Computed values

| Compound | Space group | Case | Method | Result |
|---|---|---|---|---|
| Cu₂OF₂ | Fddd, #70 | - | r2SCAN+rVV10 | net spin moment 0.00 μ_B/atom |
| V4MnNiIrSn | P4/mmm | no spin | r2SCAN | calculated band-gap energy 0.00 eV |
| Th₂BaO₂N₂ | R3̄m, #166 | - | r2SCAN | net spin moment 0.00 μ_B/atom |
| Ta₃FeO₆F₆ | R3m, #160 | - | r2SCAN+U+rVV10 | K0 74 GPa |